Simulation summary

| Crystal | Symmetry | Functional | net spin moment [μB/atom] |
|---|---|---|---|
| tetragonal Fe1 O6 Pb2 Ru1 | #107 | HSE06 | 0.0 |